η-carbide-type W3Fe3N by DFT (r2SCAN) -> field gradient Vzz (W) -11.3 ×10²¹ V/m², field gradient's asymmetry (W) 0.86, field gradient Vzz (N) -0.33 ×10²¹ V/m², field gradient's asymmetry (N) 0.00, quadrupole coupling size (N) 0.161 MHz, highest NQR line (N) 0.121 MHz
Heusler Fe2VSn by DFT (r2SCAN) -> mean Bader charge (Fe) -0.34 e, mean Bader charge (V) 0.84 e, mean Bader charge (Sn) -0.17 e
Y4As3P (#65) by DFT (r2SCAN) -> interband ε2 (0.5 eV) 0.77, interband ε2 (0.75 eV) 0.31, interband ε2 (1 eV) 5.8, interband ε2 (1.25 eV) 10, interband ε2 (1.5 eV) 12, interband ε2 (2 eV) 10
MnHfN2 (#141) by DFT (r2SCAN) -> field gradient Vzz (Mn) 4.27 ×10²¹ V/m², field gradient's asymmetry (Mn) 0.00, quadrupole coupling size (Mn) 34.0 MHz, highest NQR line (Mn) 10.2 MHz, field gradient Vzz (Hf) 6.17 ×10²¹ V/m², field gradient's asymmetry (Hf) 0.00
Zr8Sn2C3N3 (#164) by DFT (r2SCAN) -> electrons per atom (filled shells, C 2p) 3.3, band centre from the Fermi level (filled shells, C 2p) -3.23 eV, electrons per atom (filled shells, N 2p) 4.1, band centre from the Fermi level (filled shells, N 2p) -5.37 eV
Y4Cu3Ga (#166) by DFT (r2SCAN) -> colour CIELAB (L*) 71, colour CIELAB (a*) 3, colour CIELAB (b*) 2, colour CIELAB (C*) 4
Na3BrCl2 (P-3m1) by DFT (r2SCAN) -> energy above hull 6 meV/atom, cohesive energy 3.19 eV/atom, density 2.60 g/cm³
Na2Cd(SO4)2·2H2O (#14) by r²SCAN + spin-orbit coupling -> valence spin splitting 0.00 meV, valence spin splitting coefficient α 0.00 eV Å, conduction spin splitting 0.00 meV, conduction spin splitting coefficient α 0.00 eV Å
Co2RuZnC (#123) by DFT (r2SCAN) -> formation energy 0.10 eV per atom
KGdCl4 (#2) by r²SCAN+rVV10 shifted to the HSE06 gap -> refractive index at long wavelengths 1.70, electronic permittivity 2.90, refractive index at 589 nm 1.72, birefringence at long wavelengths 0.032, birefringence at 589 nm 0.034, Abbe number 50
Li(O2)4 (#166) by r²SCAN+rVV10 -> shear modulus 14.1 GPa, Young's modulus 35.2 GPa, Poisson ratio 0.25, density 2.15 g/cm³, hydrostatic bulk modulus 22.9 GPa, universal anisotropy index 0.34
WNi4Pt (F-43m) by DFT (r2SCAN) -> site moments (Ni) 0.33 μB